DFT results

At the r²SCAN+rVV10 level, KNbO2 (space group P2_1/m) shows a net magnetization of 0.00 μB per atom.
At the r2SCAN level, Ta12Re4CuS4 (space group P-42m) shows a net magnetization of 0.00 μB per atom.
At the r2SCAN level, Os2B (space group P6_3/mmc) shows a net magnetization of 0.00 μB per atom.
According to r²SCAN+rVV10, RbScO(CN2) (space group P4/nmm) has a net magnetization of 0.00 μB per atom.
At the r2SCAN level, Sc3Hf4Co4Cu3Sn3Sb4 (space group Imm2) shows a net magnetization of 0.00 μB per atom.
According to r2SCAN, TaNbW2 (space group Fm-3m) has a net magnetization of 0.00 μB per atom.
At the r2SCAN level, LaC6N9 (space group Cmcm) shows a net magnetization of 0.00 μB per atom.
According to r²SCAN+rVV10, K5Bi4InSe2S8 (space group R-3m) has a net magnetization of 0.00 μB per atom.